When Sr4GaON3 [Pbca] is calculated with r2SCAN meta-GGA, the ΔHf is -1.22 eV per atom.

We ran r2SCAN+rVV10 on Ba5Bi2O2 [P4/mmm] and found that its ΔHf is -1.93 eV per atom.

When AgCu2AsTe4 [I-42m] is calculated with r2SCAN meta-GGA, the ΔHf is -0.05 eV per atom.

When LaTeCl [Pnma] is calculated with HSE06+D3, the ΔHf is -2.34 eV per atom.

We ran r2SCAN meta-GGA on NiAs-type PtBi [P63/mmc] and found that its ΔHf is -0.28 eV per atom.

When Sr2CuN2 [I4/mmm] is calculated with r2SCAN meta-GGA, the ΔHf is -0.57 eV per atom.

When LiBaSb [P63/mmc] is calculated with HSE06 hybrid DFT, the ΔHf is -1.11 eV per atom.

We ran r2SCAN meta-GGA on PrY3Zn2 [P4/mmm] and found that its ΔHf is -0.26 eV per atom.